{"formula": "In3AlAs4", "sg": "P-43m, cubic", "case": "Bi-for-In substitution (Bi(In)), chemically ordered alloy", "xc": "r2SCAN+rVV10 with HSE06 band edges", "remark": "spin-orbit coupling matters here, and is left out; a charge may not be stable", "transition level above valence band (+2/+1) [eV]": 0.20, "transition level below conduction band (+2/+1) [eV]": 0.84}
{"formula": "diamond-cubic Ge", "sg": "Fd-3m, cubic", "case": "P–vacancy defect pair (P(Ge)–V(Ge)), ground-state configuration in each charge state", "xc": "DFT-HSE06", "remark": "the spin is unsure", "transition level above valence band (-1/-2) [eV]": 0.45, "pressure coefficient of the transition level's height above the valence band (-1/-2) [meV/GPa]": -3, "pressure coefficient of the transition level's depth below the conduction band (-1/-2) [meV/GPa]": 53}
{"formula": "gaseous NbCl4(NEtMe)", "case": "name: tetrachloro(ethylmethylamido)niobium", "xc": "binary-encounter-Bethe (BEB) theory on Hartree-Fock orbitals with an ωB97M-V threshold", "remark": "not checked against measurements", "total electron-impact ionization cross section at 10 eV [Å²]": 0.0377, "total electron-impact ionization cross section at 12 eV [Å²]": 0.364, "total electron-impact ionization cross section at 15 eV [Å²]": 2.54, "total electron-impact ionization cross section at 20 eV [Å²]": 8.38, "total electron-impact ionization cross section at 30 eV [Å²]": 16.7, "total electron-impact ionization cross section at 50 eV [Å²]": 23.7}
{"formula": "In substituting for Zr in amorphous Cu50Zr50", "case": "average over sites", "xc": "RPBE on r2SCAN geometries", "remark": "not checked against measurements; a learned potential made the glass; only 1 site gave a value; sites were chosen for an easy hop of the host's atom", "binding energy to a neighbouring Zr vacancy (positive if they attract) [eV]": 0.04, "barrier to hop into a neighbouring Zr vacancy [eV]": 0.41}
{"formula": "sphalerite ZnSe", "case": "H-for-Se substitution (H(Se)), q = +1, H relaxed off-site, no electron–phonon scattering", "xc": "HSE06 (partly with r2SCAN force constants) + T-matrix and Boltzmann transport", "remark": "the same calculation in r2SCAN missed its lab check on dopants that give free carriers; the defect's scattering is probably a little low", "threshold defect concentration (lowering the lattice thermal conductivity at 300 K by 10%) [cm⁻³]": 9e+18, "threshold defect concentration (lowering the lattice thermal conductivity at 300 K by 50%) [cm⁻³]": 1.2e+20}
{"formula": "F migration (inward) at IrSi(011) (Si termination)", "case": "lattice parameters ordered b < a < c, 1.3 atoms nm⁻² F, F moving from its lowest-energy site at 0–2.15 Å depth to its lowest-energy site at 2.15–4.3 Å depth", "xc": "rev-vdW-DF2 + harmonic transition-state theory", "remark": "not checked against measurements; a host atom moved far off its site; a whole plane shifted sideways, so it may depend on the slab's size", "log10 of the rate constant in s⁻¹ (200 °C)": 2.4, "log10 of the rate constant in s⁻¹ (300 °C)": 4.2, "log10 of the rate constant in s⁻¹ (400 °C)": 5.4}
{"formula": "a-Ta2O5 functionalized with OH at 4.7 groups/nm²", "case": "N atom (in C5H16NSi, which has no bond to the surface; bonded to H, 2 C and Si; donating an H bond to O) of reacted SiMe3(NMe2) (turned into C5H16NSi (with H from the slab, with no bond to the surface)), adsorbed at a surface density of 0.79 × 10¹⁴ per cm²", "xc": "HSE06 ΔSCF on r2SCAN+rVV10 geometries", "remark": "not checked against measurements; one small patch, and a learned potential made the glass; the surface is metastable, as it has a lower form; other products may be lower", "core-level N 1s binding-energy shift (relative to N bonded to 2 C and Si in gaseous SiMe3(NMe2)) [eV]": 2.17}
{"formula": "theta-Al2O3", "case": "Ga–vacancy defect pair (Ga(Al)–V(O)), ground-state configuration in each charge state", "xc": "DFT-HSE06", "remark": "its two charges lie on unlike sites or axes; not checked against measurements", "transition level above valence band (-1/-2) [eV]": 6.41, "pressure coefficient of the transition level's height above the valence band (-1/-2) [meV/GPa]": 43, "pressure coefficient of the transition level's depth below the conduction band (-1/-2) [meV/GPa]": 2}
{"formula": "F-covered AlN(0001) (3 F per 4 topmost Al)", "case": "Si atom (bonded to 3 C and N) of intact adsorbed SiMe3(NMe2), adsorbed at a surface density of 1.00 × 10¹⁴ per cm²", "xc": "r2SCAN ΔSCF on r2SCAN+rVV10 geometries", "remark": "not checked against measurements; the slab has an unscreened polarization field; a bond of the surface opens", "core-level Si 2p3/2 binding-energy shift (relative to Si bonded to N and 3 C in gaseous SiMe3(NMe2)) [eV]": 0.98, "initial-state part of the Si 2p3/2 shift (relative to Si bonded to N and 3 C in gaseous SiMe3(NMe2)) [eV]": 2.10, "final-state (screening) part of the Si 2p3/2 shift (relative to Si bonded to N and 3 C in gaseous SiMe3(NMe2)) [eV]": -1.12}
{"formula": "ferroelectric orthorhombic HfO2", "case": "Zr–Zr defect pair (Zr(Hf)–Zr(Hf)), charge -1, spin 1/2, about C1 symmetry, nucleus: O with 2 Hf at 2.01 to 2.08 Å and 1 Zr at 2.19 Å, 3.58 Å from the atom with the most spin", "xc": "r2SCAN on HSE06 geometries", "remark": "the electron may be partly the host's own; in a test radical the isotropic part was over 25% off the all-electron value", "isotropic ¹⁷O hyperfine coupling a [MHz]": -19.4, "axial ¹⁷O hyperfine coupling b (A∥ = a + 2b) [MHz]": -4.53}
{"formula": "unmodified (001) face of monoclinic-phase WO3", "case": "etch step SOCl2(g) → 2 Cl (each on 1 W) + SO (on 1 O) (SOCl2 breaking its S-Cl bond), 1.08 nm² surface cell", "xc": "ωB97M-V//r2SCAN+rVV10", "remark": "not checked against measurements", "activation barrier (from the adsorbed state) [eV]": 0.74, "transition-state energy (relative to the separated reactants) [eV]": 0.08, "reverse barrier [eV]": 0.53, "overall barrier (largest rise from any state to a later one) [eV]": 0.74}
{"formula": "Sn", "sg": "I41/amd", "case": "white-tin-type structure, in tension along [001], other stresses relaxed", "xc": "DFT-PBEsol", "remark": "past the first instability in r2SCAN", "true tensile stress (at 5% tensile strain) [GPa]": 3.03, "true tensile stress (at 7.5% tensile strain) [GPa]": 3.89, "true tensile stress (at 10% tensile strain) [GPa]": 4.47, "true tensile stress (at 12.5% tensile strain) [GPa]": 4.84, "true tensile stress (at 15% tensile strain) [GPa]": 5.04, "true tensile stress (at 16.2% tensile strain) [GPa]": 5.06}
{"formula": "amorphous indium gallium zinc oxide with an atomic ratio of In:Ga:Zn = 3:1:1", "case": "In atom (bonded to 6 O; 3.26 Å from the defect) at interstitial H (charge -1; as a hydroxyl; nearest metals In at 2.7 Å, In at 2.7 Å, In at 2.7 Å, In at 2.8 Å and Ga at 3.1 Å)", "xc": "HSE06 on r2SCAN geometries", "remark": "such values missed their lab check, which had only other elements; a learned potential made the glass; metals trap two of the electrons, and in HSE06 such forms are almost never as stable as charge +1; includes a lasting rearrangement of the glass; the sign means little, as η is near 1", "quadrupole coupling C_Q of ¹¹⁵In [MHz]": 205}
{"formula": "clean β-Ga2O3(010) slab", "case": "surface Ga atom (bonded to 3 O, and to Mo of the adsorbate; level with the adsorbate-free surface's top heavy atom) beside intact adsorbed Mo(CO)6, adsorbed at a surface density of 0.73 × 10¹⁴ per cm²", "xc": "HSE06 ΔSCF on r2SCAN+rVV10 geometries", "remark": "its lab check passed, but had no case like this; the surface is metastable, as it has a lower form; its calibration, in a metal, may not carry over", "core-level Ga 2p3/2 binding energy (from the vacuum level of the adsorbate-free surface, calibrated to one measured line) [eV]": 1123.99}
{"formula": "the reaction WBr5(g) + 5/2 HCOOH(g) → W(s) + 5/2 CO2(g) + 5 HBr(g)", "xc": "optB88-vdW//rev-vdW-DF2", "remark": "this method missed its lab check, putting depositions too far uphill", "electronic reaction energy [eV]": 1.22, "reaction free energy with each gas at 1 bar (200 °C) [eV]": -1.68, "reaction free energy with each gas at 1 bar (300 °C) [eV]": -2.18, "reaction free energy with each gas at 1 bar (400 °C) [eV]": -2.67}
{"formula": "Al2O3 on (001) silicon", "case": "Si atom (bonded to 1 O at 1.81 Å and 2 Si at 2.33 Å; 0.0 Å from the defect's centre; 0.6 Å into the Si from the interface) at a Si dangling bond (backed by two Si and one O) (charge -1; 0.6 Å into the Si from the interface) in a stack", "xc": "DFT-HSE06", "remark": "one small model of the interface", "intrinsic-atomic-orbital (IAO) charge of Si (ground state) [e]": 0.21}
{"formula": "anatase TiO2", "sg": "I41/amd", "case": "Fe on Ti's site, net spin 5 μB at charge -1 and 4 μB at charge -2", "xc": "HISS", "remark": "such barriers missed their lab check, and real ones can be far lower", "classical capture barrier from the configuration-coordinate curves (electron capture at charge -1) [eV]": 0.05, "Marcus capture barrier (electron capture at charge -1) [eV]": 0.05}
{"formula": "tetragonal P4mm PbZr0.5Ti0.5O3(001) slab between two Ni-terminated NiAl(001) contacts held at the same potential", "case": "17 cation planes thick, ending in PbO, ordered alloy, CsCl-type NiAl strained to fit the film, abrupt single-domain model, planes counted from the interface that the polarization points away from", "xc": "r2SCAN+rVV10", "remark": "not checked against measurements", "mean cation Bader charge in cation plane 1 [e]": 1.34, "mean cation Bader charge in cation plane 2 [e]": 2.46, "mean cation Bader charge in cation plane 3 [e]": 1.40, "mean cation Bader charge in cation plane 4 [e]": 2.46, "mean cation Bader charge in cation plane 5 [e]": 1.40, "mean cation Bader charge in cation plane 6 [e]": 2.46}
{"formula": "biaxially strained GaN(10-10) (−1.5% in plane, otherwise clean)", "case": "reaction CH3* + H* → CH4(g) (recombinative desorption) at two bonded surface atoms (Ga-CH3 and N-H), 1.28 nm² surface cell", "xc": "RPBE//r2SCAN+rVV10", "remark": "r2SCAN+rVV10 missed its lab check on barriers", "activation barrier [eV]": 2.39, "reverse barrier (from the adsorbed products) [eV]": 1.15}
{"formula": "gas-phase reaction Ru(cymene) + Si(OH)3(Si(OH)3) → Ru(Si(OH)3)2(cymene)", "case": "second reactant: a molecular model of an oxygen vacancy, which is an Si-Si bond; surface modeled: silica; cymene: p-cymene", "xc": "PW6B95-D3(BJ)//ωB97X-D3(BJ) (ωB97X-V for some structures)", "remark": "not checked against measurements; the new group bends back onto the metal, which a surface may not allow", "reaction enthalpy at 298 K [kJ/mol]": -296.2}
{"formula": "a single Cl adatom on monolayer 1T-SnS2", "xc": "HSE06+D3(BJ)//r2SCAN+rVV10", "remark": "not checked against measurements", "adsorption energy from the free atom (negative if bound) [eV]": -0.702}
{"formula": "clean (111) surface of silver", "case": "band of the antisymmetric deformation of CH3 bonded to N (mixed with the antisymmetric deformation of CH3 bonded to Si; the lower in wavenumber of 2 such; 2 modes per cell) at the reacting site after the step SiMe3(NMe2) → SiMe3* + NMe2*, cell area 1.2 nm²", "xc": "DFT-PBEsol", "remark": "such values missed their lab check in r2SCAN+rVV10; the product may have lower forms", "harmonic wavenumber (intensity-weighted mean) [cm-1]": 1352}
{"formula": "protolytic elimination of HCl from SiHCl3 + CH3CH2OH to form SiHCl2OCH2CH3 in the gas phase", "xc": "ωB97X-D3(BJ)", "activation entropy at 298 K and 1 bar (from separated reactants, singlet path) [J/(mol K)]": -174.5, "zero-point contribution to the activation enthalpy (from separated reactants, singlet path) [kJ/mol]": -0.9}
{"formula": "the reaction CH3C(CH2)CH2* → tmm* + H* on Hf/N-terminated HfN(100)", "case": "tmm: trimethylenemethane", "xc": "harmonic transition-state theory on r2SCAN+rVV10//rev-vdW-DF2", "remark": "the same calculation in rev-vdW-DF2 missed its lab check on barriers", "log10 of the forward rate constant in s⁻¹ (200 °C)": 1.5, "log10 of the forward rate constant in s⁻¹ (300 °C)": 3.5, "log10 of the forward rate constant in s⁻¹ (400 °C)": 4.9, "log10 of the backward rate constant in s⁻¹ (300 °C, per site at unit coverages)": -1.2}
{"formula": "bare GaAs(110)", "case": "O atom (in H2O; bonded to 2 H, and to Ga of the surface; donating an H bond to O) of reacted H2O2 (split into H2O (on Ga) and O (on As and Ga)), coverage 0.74 per nm²", "xc": "HSE06 ΔSCF on r2SCAN+rVV10 geometries", "remark": "its lab check passed, but had no case like this; other products may be lower", "core-level O 1s binding energy (from the vacuum level of the adsorbate-free surface, calibrated to one measured line) [eV]": 538.47}
{"formula": "monolayer of NbOI2-structured TaOClBr with its Cl above and its Br below", "case": "relaxed from a polar start", "xc": "DFT-PBEsol", "remark": "not checked against measurements; it has no polar well", "theoretical band gap [eV]": 0.8}
{"formula": "unpassivated TiN(100) surface", "case": "reaction CoCp(CO)2 → Co(C5H5)(CO)* + CO* (dissociative adsorption), 1.16 nm² surface cell", "xc": "r2SCAN+rVV10", "remark": "this method missed its lab check on barriers", "transition-state energy (relative to the separated reactants) [eV]": -1.04, "reverse barrier [eV]": 0.03}
{"formula": "vacuum-separated Hf0.5Zr0.5O2 (011) slab containing 8 cation planes and constructed from the non-centrosymmetric orthorhombic structure (space group Pca2_1)", "case": "polar axis along c, alternating Hf and Zr planes, 1 HF adsorbed per 37 Å² surface cell on each side", "xc": "r2SCAN on r2SCAN+rVV10 geometries", "remark": "not checked against measurements; includes the effect of the field from its faces' net charge; the bare film is only metastable; it may have no barrier to the lower form; only metastable", "energy change from the bare film (per HF taken up, negative if favorable) [eV]": -2.544}
{"formula": "Si–Ge bond oxidation by aqueous H2O2/NH3 in the SiH(GeH3)2-GeH3 cluster model of SiGe", "case": "+3 explicit H2O, [preassociated etchant] = 1 M, stepwise oxidation", "xc": "ωB97M-V/SMD//B3LYP-D4", "remark": "this method missed its lab check", "electronic energy of the reactant complex relative to the separated reactants [kJ/mol]": -27.8, "electronic energy of the first transition state relative to the separated reactants (Si-O forms) [kJ/mol]": -2.7, "electronic energy of the intermediate relative to the separated reactants (adduct) [kJ/mol]": -10.2, "electronic energy of the second transition state relative to the separated reactants (Ge-O forms, Si-Ge breaks and O-O breaks) [kJ/mol]": 28.9, "electronic energy of the product complex relative to the separated reactants [kJ/mol]": -445.1}
{"formula": "N vacancy plus H close to the interface between Al2O3 and the (0001) face of GaN", "case": "d = 4.1 Å into GaN, interface 1: Ga-polar GaN(0001)/Al2O3", "xc": "DFT-r2SCAN", "remark": "one site in one model; a metastable level in HSE06; the passivant doesn't stay bonded at the defect; the same calculation in HSE06 missed its lab check", "transition level above valence band of GaN (+2/+1) [eV]": 1.75}
{"formula": "a-In-Zn-O (cation ratio In:Zn = 5:1)", "case": "O atom (bonded to 2 In and 2 Zn; 3.22 Å from the defect) at interstitial H (charge +1; as a hydroxyl; nearest metals Zn at 2.4 Å, In at 2.6 Å, Zn at 2.7 Å, In at 2.7 Å and In at 2.8 Å)", "xc": "DFT-r2SCAN", "remark": "such values missed their lab check; a learned potential made the glass", "quadrupole coupling C_Q of ¹⁷O [MHz]": 2.92, "field-gradient asymmetry η": 0.15}
{"formula": "Zr2Al2O7 in the amorphous state", "case": "reaction Al-O + H2 → Al-H + H-O of one molecule with one Al-O bond, for cleavage of one typical Al–O bond of length 1.83 Å, Al center bound to 5 O, departing O bound to 2 Al and 1 Zr, angles at O of 105° and 152° to the bond", "xc": "r2SCAN+rVV10", "remark": "a learned potential made the glass", "zero-point correction to the energy of the molecule beside the bond before it reacts (relative to the free gas and the empty glass) [eV]": 0.16}